Calculated properties

With DFT (PBEsol), we obtain for an antimony dopant on a nickel site in NiAl2O4 spinel (1 of 4 replaced) an avg. dopant–NN distance (4 neighbors) of 2.099 Å and a ΔV/V (per-atom volumes) of 4.838 %.
Calculations on a sheet of MoSeTe (P63mc) (1 layer) with PET-OMat-S (machine-learned potential) (remark: doubtful: it includes the strain energy of another functional's geometry) yield a ΔE_f of -0.46 eV atom⁻¹.
Calculations on the (10-10) surface plane of N1 Zr1 (P6_3/mmc) (5.5 Å thick) with DFT (PBE) yield a density of states N(E) averaged over approximately E_F ± 0.2 eV of 0.385 states/eV per atom.
With DFT-LDA, we obtain for O6 S1 W1 (R-3) (remark: doubtful: the cell and its end members may not have kept one structure) an enthalpy of mixing ΔH_mix from the R-3c end members WO3 and SO3 of -71.34 meV per atom.